First-principles data

| compound | space group | method | mean bond length at the Pt site for 6-fold coordination [angstrom] |
|---|---|---|---|
| PdPtSn2S8 | P-1, triclinic | r2SCAN+D3(BJ) | 2.393 |